Computed values

r²SCAN with HSE06 band edges predicts that the Coᵢ defect in magnesium zinc selenide (MgZn₃Se₄) in P4̄3m (atomically ordered alloy) (remark: a lower state may be missing; such peaks were too low in GaN) has a peak emission energy Eem for electron capture at charge +2 (if radiative) of 1.44 eV.
r²SCAN with HSE06 band edges + a polaron self-interaction correction gives the Sc_Zn defect in Zn₄SeS₃ in P4̄3m (atomically ordered alloy) (remark: such peaks were too low in GaN; this method missed its lab check on levels) a free-to-bound emission peak (radiative hole capture, initial q = 0) of 2.18 eV.
r²SCAN with HSE06 band edges predicts that Fe on Al's site in YAG (Y3Al5O12) in Ia-3d (on the 24d site with 4 O neighbours at a mean 1.77 Å) (remark: such peaks were too low in GaN; this method missed its lab check on levels) has a free-to-bound emission peak (radiative hole capture, initial q = -1) of 3.40 eV.
r²SCAN with HSE06 band edges gives Si on N's site in Al7BN8 in Cm (an ordered alloy, on the 2a site with 1 B + 3 Al neighbours at a mean 1.83 Å) (remark: such peaks were too low in GaN; this method missed its lab check on levels) a free-to-bound emission peak (radiative hole capture, initial q = -1) of 2.61 eV.
r²SCAN with HSE06 band edges predicts that the Co_Zn defect in magnesium zinc oxide (MgZnO₂) in Pmc2₁ (atomically ordered alloy) (remark: such peaks were too low in GaN; this method missed its lab check on levels) has a peak emission energy Eem for electron capture at charge +1 (if radiative) of 1.12 eV.
r²SCAN+rVV10 with HSE06 band edges predicts that the W_Mg defect in magnesium zinc selenide (MgZnSe₂) in P4̄m2 (atomically ordered alloy) (remark: such peaks were too low in GaN) has a free-to-bound emission peak (radiative hole capture, initial q = +1) of 1.09 eV.
r²SCAN with HSE06 band edges gives B on O's site in rutile GeO2 in P42/mnm (remark: an unsure finite-size correction; such peaks were too low in GaN) a peak emission energy Eem for electron capture at charge +5 (if radiative) of 0.96 eV.
r²SCAN with HSE06 band edges + a polaron self-interaction correction gives the Bᵢ defect in ceria (CeO₂) (remark: a lower state may be missing; such peaks were too low in GaN) a free-to-bound emission peak (radiative hole capture, initial q = +2) of 2.28 eV.
r²SCAN with HSE06 band edges gives the Pdᵢ defect in Al₈SbAs₇ in F4̄3m (atomically ordered alloy) (remark: a lower state may be missing; such peaks were too low in GaN) a peak emission energy Eem for electron capture at charge +1 (if radiative) of 1.18 eV.
r²SCAN with HSE06 band edges predicts that the Cr_Si defect in ZrSiO₄ in I4₁/amd (remark: such peaks were too low in GaN; this method missed its lab check on levels) has a peak emission energy Eem for electron capture at charge +1 (if radiative) of 3.11 eV.
r²SCAN with HSE06 band edges gives the Mn_Ba defect in rhombohedral BaTiO₃ in R3m (remark: such peaks were too low in GaN; this method missed its lab check on levels) a peak emission energy Eem for electron capture at charge +2 (if radiative) of 0.94 eV.
r²SCAN with HSE06 band edges + a polaron self-interaction correction gives Be on Mg's site in rutile MgF2 in P42/mnm (remark: such peaks were too low in GaN) a peak emission energy Eem for electron capture at charge +1 (if radiative) of 5.36 eV.
r²SCAN with HSE06 band edges gives the Siᵢ defect in indium aluminum phosphide (InAl₃P₄) in P4̄3m (atomically ordered alloy) (remark: a lower state may be missing; the guest may have taken a host atom's site; such peaks were too low in GaN) a peak emission energy Eem for electron capture at charge +1 (if radiative) of 0.87 eV.
r²SCAN+rVV10 with HSE06 band edges predicts that the Mn_Mo defect in 2H-MoSe₂ in P6₃/mmc (remark: such peaks were too low in GaN; this method missed its lab check on levels) has a free-to-bound emission peak (radiative hole capture, initial q = -1) of 0.81 eV.
r²SCAN+rVV10 with HSE06 band edges gives a vanadium dopant on a Cd site in magnesium cadmium telluride (Mg₃CdTe₄) in P4̄3m (atomically ordered alloy) (remark: such peaks were too low in GaN; this method missed its lab check on levels) a peak emission energy Eem for electron capture at charge +1 (if radiative) of 1.18 eV.
r²SCAN+rVV10 with HSE06 band edges predicts that the Nb_Al defect in indium aluminum arsenide (In₃AlAs₄) in P4̄3m (atomically ordered alloy) (remark: such peaks were too low in GaN) has a free-to-bound emission peak (radiative hole capture, initial q = 0) of 0.45 eV.